Calculated properties

When an oxygen divacancy (V_O–V_O) in InGaZnO₄ (space group No. 10) (cation-ordered cell, pair of O sites: 1 Ga + 3 In neighbours, average bond length 2.15 Å, and 1 Ga + 3 In neighbours, average bond length 2.15 Å, M = 1 μB at charge +3, M = 0 μB at charge +2) is calculated with HSE (remark: one charge is never the lowest (negative U); such values missed their lab check), the Franck–Condon shift dFC in charge state +3, from the geometry of charge state +2 is 1.02 eV, the SHR in charge state +3, from the geometry of charge state +2 is 52, the ħω_eff, charge state q = +3, along the +3/+2 configuration coordinate is 16 meV, the Franck–Condon shift dFC in charge state +2, from the geometry of charge state +3 is 0.90 eV, the SHR in charge state +2, from the geometry of charge state +3 is 42 and the ħω_eff, charge state q = +2, along the +3/+2 configuration coordinate is 17 meV. We ran DD-r2SCAN on Zn on Si's site in diamond cubic Si (space group Fd-3m) (net spin 1 μB at charge -1 and 0 μB at charge -2) (remark: this level is far from its measurements; such values missed their lab check) and found that its Franck–Condon shift dFC in charge state -1, from the geometry of charge state -2 is 0.10 eV, its SHR in charge state -1, from the geometry of charge state -2 is 4.2, its ħω_eff, charge state q = -1, along the -1/-2 configuration coordinate is 23 meV, its Franck–Condon shift dFC in charge state -2, from the geometry of charge state -1 is 0.15 eV, its SHR in charge state -2, from the geometry of charge state -1 is 5.5 and its ħω_eff, charge state q = -2, along the -1/-2 configuration coordinate is 27 meV. When rhenium replacing silicon (Re_Si) in α-quartz SiO₂ (total spin moment of 1 μB in the +2 charge state and 2 μB in the +1 charge state) is calculated with HISS (remark: such values missed their lab check), the Franck–Condon shift dFC in charge state +2, from the geometry of charge state +1 is 1.33 eV, the SHR in charge state +2, from the geometry of charge state +1 is 30, the ħω_eff, charge state q = +2, along the +2/+1 configuration coordinate is 37 meV, the Franck–Condon shift dFC in charge state +1, from the geometry of charge state +2 is 1.36 eV, the SHR in charge state +1, from the geometry of charge state +2 is 28 and the ħω_eff, charge state q = +1, along the +2/+1 configuration coordinate is 41 meV. We ran DD-r2SCAN on platinum replacing gallium (Pt_Ga) in wurtzite GaN (space group No. 186) (total spin moment of 2 μB in the +1 charge state and 3 μB in the 0 charge state) (remark: such values missed their lab check) and found that its Franck–Condon shift dFC in charge state +1, from the geometry of charge state 0 is 0.53 eV, its SHR in charge state +1, from the geometry of charge state 0 is 14, its ħω_eff, charge state q = +1, along the +1/0 configuration coordinate is 32 meV, its Franck–Condon shift dFC in charge state 0, from the geometry of charge state +1 is 0.61 eV, its SHR in charge state 0, from the geometry of charge state +1 is 15 and its ħω_eff, charge state q = 0, along the +1/0 configuration coordinate is 34 meV. We ran HISS on a nitrogen interstitial defect (Nᵢ) in 4H-SiC (total spin moment of 0 μB in the +1 charge state and 1 μB in the 0 charge state) (remark: such values missed their lab check) and found that its Franck–Condon shift dFC in charge state +1, from the geometry of charge state 0 is 0.51 eV, its SHR in charge state +1, from the geometry of charge state 0 is 6.0, its ħω_eff, charge state q = +1, along the +1/0 configuration coordinate is 79 meV, its Franck–Condon shift dFC in charge state 0, from the geometry of charge state +1 is 0.54 eV, its SHR in charge state 0, from the geometry of charge state +1 is 6.2 and its ħω_eff, charge state q = 0, along the +1/0 configuration coordinate is 83 meV. We ran HSE on a phosphorus interstitial defect (Pᵢ) in rhombohedral InSe (remark: a lower state may be missing; unreliable, as a larger cell changes the relaxation energy greatly; this method missed its lab check on levels) and found that its dFC (hole capture, initial charge state -1) is 0.31 eV and its average vibrational quantum for hole capture by a center of charge -1 is 16 meV. When sodium replacing hafnium (Na_Hf) in baddeleyite-type HfO₂ (M_tot = 1 μ_B at q = 0, M_tot = 0 μ_B at q = -1, metastable state at q = -1) is calculated with DD-r2SCAN (remark: such values missed their lab check), the Franck–Condon shift dFC in charge state 0, from the geometry of charge state -1 is 1.53 eV and the Franck–Condon shift dFC in charge state -1, from the geometry of charge state 0 is 1.81 eV. We ran HISS on P on Al's site in α-Al2O3 (space group R-3c) (net spin 0 μB at charge 0 and 1 μB at charge -1) (remark: such values missed their lab check) and found that its Franck–Condon shift dFC in charge state 0, from the geometry of charge state -1 is 2.69 eV, its SHR in charge state 0, from the geometry of charge state -1 is 46, its ħω_eff, charge state q = 0, along the 0/-1 configuration coordinate is 54 meV, its ħω_eff, charge state q = -1, along the 0/-1 configuration coordinate is 46 meV and its full width at half maximum of the emission band at 0 K for hole capture at charge -1 is 0.60 eV. We ran DD-r2SCAN on Mn on Zn's site in wurtzite ZnO (space group P63mc) (net spin 4 μB at charge +1 and 5 μB at charge 0) (remark: such values missed their lab check) and found that its Franck–Condon shift dFC in charge state +1, from the geometry of charge state 0 is 1.09 eV, its SHR in charge state +1, from the geometry of charge state 0 is 18, its ħω_eff, charge state q = +1, along the +1/0 configuration coordinate is 60 meV, its Franck–Condon shift dFC in charge state 0, from the geometry of charge state +1 is 1.28 eV, its SHR in charge state 0, from the geometry of charge state +1 is 24 and its ħω_eff, charge state q = 0, along the +1/0 configuration coordinate is 52 meV. We ran HSE on a silicon monovacancy (V_Si) in zircon-type HfSiO₄ (total spin moment of 2 μB in the -2 charge state and 1 μB in the -3 charge state) (remark: one charge is never the lowest (negative U); the spin is unsure; such values missed their lab check) and found that its Franck–Condon shift dFC in charge state -2, from the geometry of charge state -3 is 1.44 eV, its SHR in charge state -2, from the geometry of charge state -3 is 52, its ħω_eff, charge state q = -2, along the -2/-3 configuration coordinate is 23 meV, its Franck–Condon shift dFC in charge state -3, from the geometry of charge state -2 is 1.47 eV, its SHR in charge state -3, from the geometry of charge state -2 is 54 and its ħω_eff, charge state q = -3, along the -2/-3 configuration coordinate is 23 meV. When iridium replacing silicon (Ir_Si) in β-Si₃N₄ (total spin moment of 0 μB in the +1 charge state and 1 μB in the 0 charge state) is calculated with HISS (remark: such values missed their lab check), the Franck–Condon shift dFC in charge state +1, from the geometry of charge state 0 is 0.80 eV, the SHR in charge state +1, from the geometry of charge state 0 is 17, the ħω_eff, charge state q = +1, along the +1/0 configuration coordinate is 39 meV, the Franck–Condon shift dFC in charge state 0, from the geometry of charge state +1 is 0.85 eV, the SHR in charge state 0, from the geometry of charge state +1 is 17 and the ħω_eff, charge state q = 0, along the +1/0 configuration coordinate is 41 meV. When phosphorus replacing gallium (P_Ga) in zinc-blende GaAs (space group No. 216) (total spin moment of 0 μB in the +2 charge state and 1 μB in the +1 charge state) is calculated with DD-r2SCAN (remark: such values missed their lab check), the Franck–Condon shift dFC in charge state +2, from the geometry of charge state +1 is 0.20 eV, the SHR in charge state +2, from the geometry of charge state +1 is 10, the ħω_eff, charge state q = +2, along the +2/+1 configuration coordinate is 19 meV, the Franck–Condon shift dFC in charge state +1, from the geometry of charge state +2 is 0.19 eV, the SHR in charge state +1, from the geometry of charge state +2 is 10 and the ħω_eff, charge state q = +1, along the +2/+1 configuration coordinate is 18 meV. When vanadium replacing indium in bixbyite In₂O₃ (space group No. 206) (In site with 6 O ligands, mean bond length 2.19 Å, net spin moment 1 μB when the charge is +1 and 2 μB when it is 0) is calculated with r²SCAN (remark: one charge would lose its carrier to a band; such values missed their lab check), the Franck–Condon shift dFC in charge state +1, from the geometry of charge state 0 is 0.91 eV, the SHR in charge state +1, from the geometry of charge state 0 is 17, the ħω_eff, charge state q = +1, along the +1/0 configuration coordinate is 49 meV and the ħω_eff, charge state q = 0, along the +1/0 configuration coordinate is 45 meV. We ran HSE on silicon replacing nitrogen (Si_N) in wurtzite AlN (space group No. 186) (M_tot = 0 μ_B at q = +5, M_tot = 1 μ_B at q = +4, metastable state at q = +4) (remark: the same atoms are lower as another defect; it has rearranged away from the named sites; one charge is never the lowest (negative U); an unsure charge correction; such values missed their lab check) and found that its Franck–Condon shift dFC in charge state +5, from the geometry of charge state +4 is 2.16 eV and its Franck–Condon shift dFC in charge state +4, from the geometry of charge state +5 is 1.38 eV. We ran DD-r2SCAN on an oxygen monovacancy (V_O) in beta-Ga₂O₃ (3-fold Ga-coordinated O site, mean distance 1.91 Å, total magnetic moment 0 μB for q = +2 and 1 μB for q = +1, metastable configuration for q = +2) (remark: one charge is never the lowest (negative U); such values missed their lab check) and found that its Franck–Condon shift dFC in charge state +2, from the geometry of charge state +1 is 1.92 eV.